Computed values

With HSE06-D3//r²SCAN+rVV10, we obtain for BI$_3$/α-cristobalite SiO$_2$(101), single-silanol density 4.9 nm⁻² (coverage 0.61 per nm², intact) (remark: the same calculation in r2SCAN+rVV10 missed its lab check) an electronic adsorption energy ΔE$_{ads}$, exothermic negative of -1.22 eV. With r²SCAN+rVV10, we obtain for the band of the rock of AsH2 bonded to Ge (one mode per cell) at the reacting site after the step AsH3(g) → AsH2* + H* (at the two atoms of one dimer (bare Ge and bare Ge)) on otherwise H-covered Si(001)-2×1 (2.4 nm² cell) (remark: not checked against measurements; this method's intensities are noisy on Si and Ge, and weak ones by twofold or more; the product may have lower forms) a surface-normal component of the infrared intensity per cell of 0.4 km/mol. With harmonic transition-state theory on rev-vdW-DF2, we obtain for the breakup of surface-bound SiCl$_2$OC(CH$_3$)(CHC(CH$_3$)(O)) into surface-bound acac and SiCl$_2$ fragments on the PtSi(011) slab terminated by silicon (bulk cell edges b < a < c) (acac: acetylacetonate) (remark: this method missed its lab check on barriers; the barrier may be far too high, as the path may not begin at the reactant's lowest pose) a log10 k$_f$(200 °C) in s⁻¹ of -1.9, a log10 k$_f$(300 °C) in s⁻¹ of 0.9, a log10 k$_f$(400 °C) in s⁻¹ of 2.9 and a log₁₀(k_−1/s⁻¹), reverse step, per site with θ = 1 for each reacting adsorbate, T = 300 °C of 6.0. With RPBE on r²SCAN+rVV10 geometries, we obtain for a zero-bias MIM junction of FE Hf$_{0.5}$Zr$_{0.5}$O$_2$(001) (Pca2_1) with Al(111) on both sides (8 cation planes thick, ordered alloy, fcc Al strained to fit the film, abrupt single-domain model, polarization counted from cubic fluorite) (remark: the same calculation in HSE06 missed its lab check; the electrode is strained by up to 6.9%) a Φ$_n$ (P pointing away from the interface) of 1.32 eV, a Φ$_n$ (P pointing toward the interface) of 1.33 eV, a p-type Schottky barrier with polarisation pointing away from the interface of 2.81 eV and an E$_F$ − E$_V$ at the interface that the polarisation points towards of 2.80 eV. With r2SCAN, we obtain for an O atom (bonded to 2 In, 1 Ga and 1 Zn; 3.93 Å from the defect) at interstitial H (charge -1; as a hydroxyl; nearest metals Ga at 2.4 Å, Ga at 2.5 Å, Zn at 2.8 Å, Ga at 2.9 Å and Ga at 3.1 Å) in non-crystalline InGaZnO$_4$ (remark: such values missed their lab check; a learned potential made the glass; metals trap two of the electrons, and in HSE06 such forms are almost never as stable as charge +1) a ¹⁷O C_Q of -1.91 MHz and a quadrupolar asymmetry parameter η$_Q$ of 0.83. Calculations on the reaction Ru(tmm)(CO)3 → Ru(tmm)(CO)2* + CO* (Ru(tmm)(CO)3 = tricarbonyl(trimethylenemethane)ruthenium) at a full inhibitor layer of bis(dimethylamino)dimethylsilane (bound by SiMe2(NMe2)2 → SiC6H17N2* + ½ H2; 1.9 per nm²) on bare Ru(0001) (1.57 nm² cell) with optB88-vdW//r²SCAN+rVV10 (remark: not checked against measurements; the inhibitors move aside, over an unknown barrier; the top may be a constrained point on the way into the layer) yield a transition-state energy relative to the separated reactants of 0.78 eV and a change in transition-state energy on inhibition, inhibited minus uninhibited, most favourable site on each surface of 3.93 eV. With LAK on r²SCAN geometries, we obtain for an O atom (bonded to 3 Ga at 1.84 to 1.94 Å) in a-In–Ga–Zn–O with cation ratio In:Ga:Zn = 4:2:3 (defect-free, quenched sample 4) (remark: such values missed their lab check; a learned potential made the glass) a ¹⁷O C_Q of 4.12 MHz. Calculations on wurtzite ZnO with Cd on 16.7% of the cation sites (stress-free, one quasi-random Zn40Cd8O48 cell, uniform polarization reversal through the layered hexagonal structure) with r²SCAN+rVV10 (remark: this method missed its lab check; real films switch at far lower fields) yield an intrinsic coercive field for forward switching, from the steepest slope of the energy path of 16.4 MV/cm and an intrinsic E$_c$ from the steepest slope of the path (backward) of 16.3 MV/cm.